DFT results

crystal	symmetry	case	method	remark	result
CoPt8	I4/mmm, no. 139	-	DFT-PBEsol	without LO-TO splitting	top zone-centre optical mode 186 cm-1
Sr3CaMg6Ga2	R3m, no. 160	-	DFT (r2SCAN)	-	mass per unit volume 2.922 g/cm3; average nearest-neighbor distance 3.244 Å; unit-cell parameter a 6.167 Å; c-axis lattice parameter 30.45 Å; mean interatomic distance between calcium and its 16 nearest neighbouring atoms 3.649 Å; mean interatomic distance between strontium and its 16 nearest neighbouring atoms 3.672 Å
SrMg2Ag4	I4/mmm	-	PET-OMAD-S (machine-learned potential)	without LO-TO splitting	top zone-centre optical mode 351 cm-1
Al4PAsSb2	Amm2	-	SevenNet-0 (machine-learned potential)	-	E_form -0.3 eV/atom
LaAuTe2	C2/m, no. 12	-	DD-PBE0	-	theoretical E_g (direct) 1.391 eV
Zr3NbN4	I4/mmm, no. 139	-	DFT (r2SCAN)	-	atomic volume 12 Å³ per atom
MgBe2SeS2	Cc, no. 9	uniaxial strain ε = -1.2% along [001]	DFT (r2SCAN)	without LO-TO splitting	top zone-centre optical mode 554 cm-1
Cu2ZnSnSe4	Pmn21, no. 31	-	PET-MAD-S 1.6+D3(BJ) (machine-learned potential)	-	highest phonon frequency at q = 0 for the cell used in the calculation 229.9 cm-1